First-principles data

SrHfV2O8(11-2) surface in C2/m, top layer O, then O, from the bulk band edges by r²SCAN → CBM depth below vacuum 4.48 eV
beta-copper thiocyanate(10-10) surface in P6_3mc, top layer CuSCN, then CuSCN, from the bulk band edges by r²SCAN → CBM depth below vacuum 2.72 eV
SrGe2B2O8(101) surface in Pnma, top layer 2 O, then Sr, from the bulk band edges by HSE06 → CBM depth below vacuum 2.01 eV
CaGa4O7(110) surface in C2/c, top layer O, then Ga and O, from the bulk band edges by HSE06 → CBM depth below vacuum 3.20 eV
GaAl(BO3)2 in R-3, (01-12) surface, ending in half a plane of O over half a plane of B2O2, half a plane of O and GaAl, from the bulk band edges by r²SCAN → CBM depth below vacuum 2.99 eV
tausonite (STO), (100) face, top layer TiO2, then SrO, from the bulk band edges by r²SCAN → CBM depth below vacuum 4.26 eV; vs experiment: SrTiO3 (Pm-3m): electron affinity 3.9 eV
chalcopyrite AGSe(101) surface, top layer Ag, then Se, from the bulk band edges by r²SCAN+rVV10 → CBM depth below vacuum 4.61 eV
pre-perovskite PTO(110) surface in I4/m, top layer Pb, then O, from the bulk band edges by r²SCAN → CBM depth below vacuum 2.55 eV
SbOF3(001) surface in P-1, top layer F, then F, from the bulk band edges by r²SCAN+rVV10 → CBM depth below vacuum 6.55 eV
calcium molybdate (CaMoO4) in C2/m, (010) face, top layer 2 O (out of 6 O), then Ca, a half-occupied layer of Mo, 4 O (out of 6 O) and Ca2Mo2O4, from the bulk band edges by r²SCAN → CBM depth below vacuum 2.72 eV
CuAu-ordered Ga2AsP(112) surface in P-4m2, top layer Ga2AsP, then Ga2AsP, from the bulk band edges by r²SCAN → CBM depth below vacuum 3.73 eV
Ga2Se5 in C2/m, (10-1) surface, ending in half a plane of Se over Se and Se, from the bulk band edges by HSE06 → CBM depth below vacuum 3.88 eV
SrGa2(P2O7)2(001) surface in P-1, top layer a half-occupied layer of SrGa, then O, from the bulk band edges by HSE06 → CBM depth below vacuum 0.15 eV
Cd4ZnSe5 in R3m, (11-20) surface, ending in Cd4ZnSe5 over Cd4ZnSe5, from the bulk band edges by r²SCAN+rVV10 → CBM depth below vacuum 4.87 eV
K2Y4Cu4Se9(001) surface in C2/m, top layer KCu, then Se, from the bulk band edges by r²SCAN → CBM depth below vacuum 3.27 eV
Cu2MoO4 in Fddd, (110) surface, ending in O over Cu2MoO2, from the bulk band edges by HSE06 → CBM depth below vacuum 4.05 eV